{"compound": "gaseous Cr(CO)5(NH3)", "system": "name: amminepentacarbonylchromium", "method": "B2GP-PLYP-D3(BJ)//ωB97X-D3(BJ)", "remark": "not checked against measurements; the double hybrid and the other functionals disagree", "first vertical ionization energy [eV]": 8.41, "ionization energy (adiabatic) [eV]": 8.32}
{"compound": "a Ge dangling bond (backed by three Ge) near the interface of Al2O3 on Ge(001)", "system": "0.7 Å into the Ge from interface 1, the upper (001) face of Ge against Al2O3, total charge 0, reaction: Ge-H → H in one of that atom's back bonds", "method": "r²SCAN", "remark": "one path at one site in one model; a route with other bond changes is lower; only H's modes are counted; not checked against measurements", "vibrational zero-point term in the forward activation barrier for ¹H [eV]": -0.030, "forward-barrier shift from zero-point motion with deuterium [eV]": -0.021, "ZPE(transition state) − ZPE(final state) for hydrogen [eV]": -0.019, "change in reverse barrier height due to zero-point energy, D case [eV]": -0.013, "zero-point energy of the products minus that of the reactants, with hydrogen [eV]": -0.011, "ZPE(final state) − ZPE(initial state), D isotope [eV]": -0.008}
{"compound": "silicon carbide", "space_group": "F-43m", "system": "N_C substitutional defect at a 90° Shockley partial with C core, Burgers vector 1/6⟨112⟩, line along ⟨110⟩, glide plane (111), core structure: glide set, with the double-period reconstruction, one defect per 12.3 Å of line", "method": "HSE06 on r²SCAN geometries", "remark": "not checked against measurements", "thermodynamically stable defect charge state at the core, midgap Fermi level [e]": 1, "equilibrium charge state q in the bulk for EF = E_VBM + Eg/2 [e]": 1, "Fermi level above the bulk VBM at which the defect at the core changes between charge states +1 and 0 [eV]": 1.90, "Fermi level above the bulk VBM at which the defect at the core changes between charge states 0 and -1 [eV]": 1.90}
{"compound": "Al", "space_group": "Fm-3m", "system": "W migration by the vacancy mechanism, on Al's site, paired with a vacancy of Al", "method": "PBEsol on r²SCAN geometries", "remark": "the same calculation in r2SCAN missed its lab check on differences between solutes", "diffusion activation energy at the equilibrium vacancy concentration [eV]": 3.15, "diffusion activation energy at constant vacancy concentration [eV]": 2.46}
{"compound": "amorphous Ga-Zn-O with Ga:Zn = 5:1", "system": "O atom (bonded to 3 Ga; 2.68 Å from the defect) at interstitial H (charge -1; as H on metal; nearest metals Zn at 1.6 Å, Ga at 1.8 Å, Ga at 2.7 Å, Ga at 2.8 Å and Ga at 2.8 Å)", "method": "HSE06 on r²SCAN geometries", "remark": "such values missed their lab check; a learned potential made the glass; usually not the lowest form at this charge", "¹⁷O quadrupole coupling constant (C_Q) [MHz]": 5.85}
{"compound": "amorphous mixed oxide of indium, gallium and zinc in the atomic proportions 1:4:1", "system": "no defects", "method": "r²SCAN ΔSCF", "remark": "such values missed their lab check; a learned potential made the glass", "mean O 1s minus Ga 2p BE difference, change relative to crystalline β-Ga2O3 (average of 8 quenched samples) [eV]": -0.17, "shift of the mean binding-energy separation EB(O 1s) − EB(Ga 2p) from its crystalline β-Ga2O3 value, lowest of 8 quenched samples [eV]": -0.25, "change in the mean O 1s − Ga 2p binding-energy difference relative to crystalline β-Ga2O3, highest of 8 quenched samples [eV]": -0.11, "run-to-run scatter (1σ, 8 melt-quench runs) of the change in average ΔEB(O 1s − Ga 2p) [eV]": 0.05, "change in the mean O 1s − In 3d binding-energy difference relative to crystalline In2O3, mean over 8 quenched samples [eV]": 0.25, "sample-minus-crystalline In2O3 shift in the mean O 1s − In 3d binding-energy difference, min over 8 quenched samples [eV]": 0.12}
{"compound": "an Al vacancy near the interface of Si3N4 on the polar faces of Al0.25Ga0.75N", "system": "1.4 Å into the Al0.25Ga0.75N from interface 2, the N face, (000-1), of Al0.25Ga0.75N against Si3N4, at a site bonded to 4 N", "method": "r²SCAN", "remark": "one site in one model; includes a wider rearrangement of the stack; a broken-symmetry spin state; the same calculation in HSE06 missed its lab check", "effective Hubbard correlation energy U of the defect at charge +1 [eV]": 0.76, "effective Hubbard correlation energy U of the defect at charge 0 [eV]": -0.07}
{"compound": "molybdenum disilicide", "space_group": "I4/mmm", "system": "Nb solute, rich limits from the elemental reference phases or the onset of spontaneous vacancy formation, neglecting secondary compound phases", "method": "r²SCAN", "remark": "not checked against measurements; may not be converged with the cell's size; this route is in doubt", "equilibrium interstitial diffusion activation energy Q in the Mo-rich limit, measured from its lowest-energy site [eV]": 8.60, "equilibrium interstitial diffusion activation energy Q in the Si-rich limit, measured from its lowest-energy site [eV]": 10.01}
{"compound": "ZnTe", "space_group": "F-43m", "system": "Pd on Zn's site", "method": "r²SCAN+rVV10 with HSE06 band edges", "most positive thermodynamically stable charge state [e]": 1, "q_min (lowest stable charge state) [e]": -2}
{"compound": "gaseous C6F12O", "system": "name: perfluoro(2-methyl-3-pentanone)", "method": "binary-encounter-Bethe (BEB) theory on G0W0 levels//ωB97X-D3(BJ)", "remark": "not checked against measurements", "electron-impact TICS at 100 eV [Å²]": 23.0, "electron-impact TICS at 200 eV [Å²]": 21.5, "electron-impact TICS at 500 eV [Å²]": 14.4, "electron-impact TICS at 1000 eV [Å²]": 9.25}
{"compound": "HF-mediated Ge–O bond cleavage in Ge(GeH3)2(OH)–OGeH3 in water, a cluster model of germanium's native oxide", "system": "3 extra explicit H2O, [etchant] = 1 M, associative alternative to the lowest pathway found", "method": "ωB97M-V/SMD//B3LYP-D4", "remark": "this method missed its lab check", "ΔG‡(25 °C, largest rise from reactants or any earlier minimum) [kJ mol⁻¹]": 57.7}
{"compound": "Dy2O3", "space_group": "Ia-3", "system": "N on O's site", "method": "r²SCAN with HSE06 band edges", "remark": "an unsure finite-size correction; the host's gap may be too narrow; this method missed its lab check; 4f levels left out", "transition level ε(4+/2+) measured from the VBM [eV]": 1.15, "transition level ε(4+/2+) measured down from the CBM [eV]": 4.30}